Calculated properties

When an O atom (neighbours Ga at 1.83 Å (which has 4 O), Ga at 1.86 Å (4 O), Ga at 1.92 Å (5 O)) in amorphous Ga2O3 (defect-free, quenched sample 5) is calculated with r2SCAN ΔSCF (remark: not checked against measurements; a learned potential made the glass), the oxygen 1s core-level binding energy minus its mean value in the film without defects is 0.30 eV.